{"compound": "Hg₅CdMg₂S₈", "space_group": "I4̄2m, no. 121", "method": "HSE06", "energy of mixing from MgCd3S4 and MgHg3S4 in the P-4m2 structure [meV/atom]": 0.654}